| Compound | Space group | System | Functional | Result |
|---|---|---|---|---|
| Li₄Si₂H(0 1 0) | Cmmm, orthorhombic | top layer Li, then Si | DFT-r2SCAN | work function 3.9 eV |
| Mg₄ZrN₄ | P-1, triclinic | Ce substitutional on Zr | r2SCAN with HSE06 band edges | unpaired electrons (charge +3) 1; unpaired electrons (charge +2) 0.00; unpaired electrons (charge +1) 1; unpaired electrons (charge 0) 0.00 |